Computed values

compound; case; method; remark; result
bare Pt(111); reaction AlMe2(OiPr) → AlMe(OiPr)* + Me* (dissociative adsorption), 1.07 nm² cell; r2SCAN+rVV10; "its electronic state is in doubt; the saddle covers only a later part of the step"; "qB(reacting Al, TS) 2.36 e; qB(reacting C, TS) -0.15 e"
adsorbate-free rutile-type TiO2(110); ordered monolayer of the amine C4H11N (R-NH2 → RNH2*, R = butyl), surface density 5.23 molecules per nm², 2 in each cell; rev-vdW-DF2; "not checked against measurements; sensitive to the slab's thickness; not every molecule is bonded to the surface"; "ΔE_rxn per molecule (vs uncoated surface + gas, negative if favourable) -1.22 eV; grafting energy per unit area from the vapour onto the ungrafted surface (negative = favourable) -6.4 eV/nm²"